hafnium tin sulfide HfSnS4 (Imma, #74), (1 1 0) facet, t_film = 5.1 Å by HSE06@PBE → electron affinity 4.48 eV
indium gallium telluride InGaTe5 (I-4, #82), (1 0 0) facet, t_film = 7.9 Å by RPBE → electron affinity 3.97 eV
Pb5SeTe4 (C2/m), (100) surface, 13.2 Å film by vdW-DF-cx → electron affinity 3.85 eV
LaCuOS (P-6m2, #187), (11-20) facet, t_film = 6.0 Å by PBE+U+D3 → electron affinity 1.63 eV
ZrTiO4 (P2/c), (001) surface, 10.3 Å film by vdW-DF-C09 → electron affinity 3.73 eV
GeSi3O8 (Immm, #71), (0 0 1) facet, t_film = 9.1 Å by DFT-LDA → electron affinity 5.65 eV
calcium copper aluminum antimonide CaCuAlSb2 (P3m1, #156), (11-20) facet, t_film = 6.6 Å by DFT (PBEsol) → electron affinity 3.93 eV
CuPt-ordered In2PAs, (11-20) facet, t_film = 4.2 Å by r2SCAN meta-GGA → electron affinity 3.49 eV